* Sb2Ga2Se4TeS [Pm]: PBE+D3(BJ) mean distance from Te to its 3 nearest neighbours 2.864 Å, mean distance from S to its 3 nearest neighbours 2.500 Å
* In3AlGa2N6 (indium aluminum gallium nitride) [Cm]: GGA-PBE hole mass (harmonic mean over directions) 0.247 m_e, energy of mixing from InGaN2 and InAlN2 in the Cm structure -1.350 meV/atom
* CaTe2 (calcium telluride) [Pa-3], arsenic substituting for tellurium, 1-in-16 replacement: mBJ calculated widest gap near the Fermi level 1.416 eV, calculated gap between filled and empty levels 0.000 eV
* PdNiGe [P4/nmm], neutral Ge vacancy, 24-atom cell: GGA-PBEsol mean outward shift of the defect site's first shell of neighbours -0.056 Å, largest shift of a host atom 0.063 Å
* TiNbC2 [R-3m]: r²SCAN lattice constant a 3.121 Å, lattice constant c 15.26 Å
* YScNb2O8 (yttrium scandium niobium oxide) [P2]: GGA-PBEsol volume 11.6 Å³/atom
* GeSb2STe3 [R3m], As substituting for Sb (next to 6 Te), 1 in 8: rev-vdW-DF2 substitution energy 0.26 eV
* Ga3PAsSb [P3m1], (11-20) surface, 6.1 Å film: GGA-PBE (remark: doubtful: it includes the strain energy of another functional's geometry) surface energy 0.51 J/m2